Computed values

a pair of neutral Cr and Fe atoms in vacuum (lowest-energy electronic solution found, classical scattering integral over the repulsive part of the pair potential, energy as ECM) was studied in scalar-relativistic CCSD(T) (remark: not checked against measurements; less sure, as one determinant describes the pair poorly), where its transport cross section at 100 eV equals 2.84 Å², its transport cross section at 300 eV equals 1.79 Å², its transport cross section at 1000 eV equals 0.995 Å² and its transport cross section at 3000 eV equals 0.521 Å². Within scalar-relativistic r2SCAN, a pair of neutral Na and Kr atoms in vacuum (lowest-energy electronic solution found, classical scattering integral over the repulsive part of the pair potential, energy as ECM) (remark: not checked against measurements) is found to have a transport cross section at 100 eV of 3.34 Å², a transport cross section at 300 eV of 1.85 Å², a transport cross section at 1000 eV of 0.906 Å² and a transport cross section at 3000 eV of 0.408 Å². Within scalar-relativistic CCSD(T), a pair of neutral Br and Lu atoms in vacuum (lowest-energy electronic solution found, classical scattering integral over the repulsive part of the pair potential, energy as ECM) (remark: not checked against measurements; less sure, as one determinant describes the pair poorly) is found to have a transport cross section at 100 eV of 4.95 Å², a transport cross section at 300 eV of 3.10 Å² and a transport cross section at 1000 eV of 1.73 Å². Within scalar-relativistic ωB97M-V, a pair of neutral B and As atoms in vacuum (lowest-energy electronic solution found, classical scattering integral over the repulsive part of the pair potential, energy as ECM) (remark: not checked against measurements) is found to have a transport cross section at 100 eV of 2.12 Å², a transport cross section at 300 eV of 1.13 Å², a transport cross section at 1000 eV of 0.517 Å² and a transport cross section at 3000 eV of 0.206 Å². Within scalar-relativistic ωB97M-V, a pair of neutral Cu and Hf atoms in vacuum (lowest-energy electronic solution found, classical scattering integral over the repulsive part of the pair potential, energy as ECM) (remark: not checked against measurements) is found to have a transport cross section at 100 eV of 4.11 Å², a transport cross section at 300 eV of 2.68 Å², a transport cross section at 1000 eV of 1.56 Å² and a transport cross section at 3000 eV of 0.881 Å². an isolated pair of neutral Na and Te atoms (lowest electronic state found, classical scattering by the repulsive part of the potential, by centre-of-mass energy) was studied in scalar-relativistic CCSD(T) (remark: not checked against measurements; the basis may hold a barely bound electron too tightly), where its transport cross section at 3000 eV equals 0.515 Å². a pair of neutral S and Pd atoms in vacuum (lowest-energy electronic solution found, classical scattering integral over the repulsive part of the pair potential, energy as ECM) was studied in scalar-relativistic Hartree-Fock (remark: not checked against measurements), where its transport cross section at 100 eV equals 3.68 Å², its transport cross section at 300 eV equals 2.33 Å², its transport cross section at 1000 eV equals 1.23 Å² and its transport cross section at 3000 eV equals 0.597 Å². Within scalar-relativistic MP2, an isolated pair of neutral Ti and Co atoms (lowest electronic state found, classical scattering by the repulsive part of the potential, by centre-of-mass energy) (remark: not checked against measurements; less sure, as one determinant describes the pair poorly; far from CCSD(T), as second order isn't enough) is found to have a transport cross section at 100 eV of 2.81 Å², a transport cross section at 300 eV of 1.79 Å², a transport cross section at 1000 eV of 0.996 Å² and a transport cross section at 3000 eV of 0.509 Å².